Simulation summary

Q: What does ωB97X-D3(BJ) give for the transition state for gas-phase oxidative addition of N2H4 to Ru(CH2CHCH2)2 to give Ru(CH2CHCH2)2(NH2)2 (singlet path, step 2 of 2) (remark: spin-contaminated)?
A: The magnitude of the imaginary frequency is 1059 cm-1, the total Hirshfeld charge on the first reactant's atoms is -0.07 e and the magnitude of the net spin population on the first reactant's atoms is 0.39.

Task: estimate the ωB97X-D3(BJ) result for the transition state of the gas-phase ligand exchange Cu(P(CH3)3)(acac) + Al(CH3)3 → Cu(P(CH3)3)(CH3) + Al(acac)(CH3)2 (singlet path; acac: acetylacetonate).
Answer: magnitude of the imaginary frequency 73 cm-1 and total Hirshfeld charge on the first reactant's atoms 0.25 e